First-principles data

When a Pb dopant on an In site (PbIn) in MgSc2In (No. 63) (substitution level 1/12) is calculated with r²SCAN+rVV10+SOC, the average DOS within approximately ±0.4 eV of the Fermi level is 0.722 states/eV per atom.
When a Pd dopant on a Si site (PdSi) in B20 nickel monosilicide (No. 198) (substitution level 1/16) is calculated with PBEsol, the substitution energy is -1.4 eV.
When PdNi3In6 (No. 156) is calculated with HSE06, the average DOS within approximately ±0.4 eV of the Fermi level is 0.264 states/eV per atom.
When Cd2Mg3ZnS6 (No. 6) is calculated with vdW-DF3-opt1 (remark: doubtful: it includes the strain energy of another functional's geometry), the formation energy per atom is -1.2 eV/atom.
When a Sn dopant on a Sc site (SnSc) in Ra2ScCuO4 (No. 123) (substitution level 1/4) is calculated with r²SCAN+rVV10, the substitution energy is 6.4 eV.
We ran r2SCAN on Cu4Zn2TiGeS8 (No. 6) (remark: doubtful) and found that its effective mass of electrons is 1.85 m_0.
We ran HSE06 on a (101)-oriented surface of ZrCo2Ni4 (No. 139) (t_film = 7.3 Å) (remark: doubtful) and found that its vacuum work function is 4.6 eV.
When zinc-blende SiSn is calculated with r2SCAN, the length of lattice vector a is 6.015 Å.
We ran r²SCAN+D3(BJ) on a neutral Sc vacancy in YSc4 (C2/m) (30-atom cell, Y-rich) and found that its formation energy is 1.8 eV.
We ran r²SCAN+D3(BJ) on a freestanding sheet of HfNbS2Te2 (No. 10) (1 layer thick) and found that its average DOS within approximately ±0.2 eV of the Fermi level is 0.573 states/eV per atom.
When a (110)-oriented surface of Sr2Zr3O8 (No. 12) (t_film = 16.9 Å) is calculated with HSE06, the electron affinity is 1.3 eV.
When a (100)-oriented surface of Sr2As (No. 139) (t_film = 9.5 Å) is calculated with HSE06 (remark: doubtful: it includes the strain energy of another functional's geometry), the surface formation energy is 0.4 J/m^2.
We ran HSE06 on a (010)-oriented surface of BaMo2F8 (No. 71) (t_film = 4.2 Å) (remark: not the ground state) and found that its E_vac − E_VBM is 6.3 eV.
We ran LDA on a (10-10)-oriented surface of La3In2Ga (No. 164) (t_film = 9.4 Å) (remark: doubtful: it includes the strain energy of another functional's geometry) and found that its surface formation energy is 1.0 J/m^2.
When a S dopant on a Se site (SSe) in Y2CdSe4 (No. 141) (substitution level 1/16) is calculated with N12 (remark: doubtful: it includes the strain energy of another functional's geometry), the substitution energy is -0.3 eV.
When VRh2 (Pnma) is calculated with PBEsol, the bulk modulus B is 265 GPa.